DFT-PBE gives RhAlLa₂S₆ [P2₁/c] a mean atomic volume of 20.6 A^3/atom.